DFT-r2SCAN run on CaIn2TiO6 (R3) finished: a = 5.448 Å, c lattice constant = 14.53 Å, mass per unit volume = 5.517 g/cm3, average distance from each atom to its closest neighbor = 2.040 Å
DFT-HSE06 run on tetragonal Li3ReO4 (I-42m) finished: a = 5.017 Å, c lattice constant = 6.925 Å, mass per unit volume = 5.164 g/cm3, average distance from each atom to its closest neighbor = 1.896 Å, shortest center-to-vertex distance in the Li coordination polyhedron = 1.971 Å, distance from lithium to the furthest atom in its first coordination sphere = 2.080 Å
r²SCAN+D3(BJ) run on AlTe (R-3m), +1.5% biaxial strain in the (0001) plane finished: a = 4.153 Å, c lattice constant = 25.70 Å, mass per unit volume = 4.012 g/cm3, average distance from each atom to its closest neighbor = 2.615 Å, shortest center-to-vertex distance in the Al coordination polyhedron = 2.538 Å, distance from aluminum to the furthest atom in its first coordination sphere = 2.691 Å
DFT-HSE06 run on orthorhombic Cs2Cu2Cl2IBr (Amm2) finished: a = 7.581 Å, lattice parameter b = 4.444 Å, c lattice constant = 15.74 Å, mass per unit volume = 4.199 g/cm3, average distance from each atom to its closest neighbor = 2.721 Å, shortest center-to-vertex distance in the Cs coordination polyhedron = 3.466 Å
DFT-r2SCAN run on Sc2SiO5 (I41/amd) finished: a = 5.585 Å, c lattice constant = 12.72 Å, mass per unit volume = 3.315 g/cm3, average distance from each atom to its closest neighbor = 1.814 Å; vs lab value: Sc2SiO5 (monoclinic C2/c): density 3.52 g/cm³ (single crystal)
DFT-PBEsol run on orthorhombic Mn2FeSi (Pmmm) (remark: doubtful) finished: a = 2.814 Å, lattice parameter b = 3.855 Å, c lattice constant = 3.917 Å, mass per unit volume = 7.574 g/cm3, average distance from each atom to its closest neighbor = 2.386 Å
DFT-r2SCAN run on Nb2PtNi (I4/mmm) finished: a = 3.881 Å, c lattice constant = 8.054 Å, mass per unit volume = 12.04 g/cm3, average distance from each atom to its closest neighbor = 2.744 Å
DFT-r2SCAN run on orthorhombic SnGe2N4 (Imma), +1% biaxial strain parallel to (010) finished: a = 6.062 Å, lattice parameter b = 6.017 Å, c lattice constant = 8.576 Å, mass per unit volume = 6.795 g/cm3, average distance from each atom to its closest neighbor = 1.970 Å, shortest center-to-vertex distance in the N coordination polyhedron = 1.900 Å
DFT-r2SCAN run on monoclinic strontium metatantalate (SrTa2O6) (C2/m) finished: a = 9.983 Å, lattice parameter b = 3.864 Å, c lattice constant = 7.559 Å, mass per unit volume = 6.848 g/cm3, average distance from each atom to its closest neighbor = 1.946 Å, β (conventional cell) = 114.9 deg
DFT-r2SCAN run on trigonal CaMg2PAs (P3m1) finished: a = 4.287 Å, c lattice constant = 7.037 Å, mass per unit volume = 2.885 g/cm3, average distance from each atom to its closest neighbor = 2.689 Å
DFT-r2SCAN run on rhombohedral ZnRhF6 (R-3) finished: a = 4.979 Å, c lattice constant = 13.66 Å, mass per unit volume = 4.795 g/cm3, average distance from each atom to its closest neighbor = 1.931 Å, shortest center-to-vertex distance in the Rh coordination polyhedron = 1.919 Å, distance from rhodium to the furthest atom in its first coordination sphere = 1.919 Å
DFT-r2SCAN run on monoclinic Ba2AuIn3 (Cm), +1.5% biaxial strain parallel to (001) finished: a = 12.09 Å, lattice parameter b = 5.142 Å, c lattice constant = 8.427 Å, mass per unit volume = 7.130 g/cm3, average distance from each atom to its closest neighbor = 3.147 Å, shortest center-to-vertex distance in the In coordination polyhedron = 2.922 Å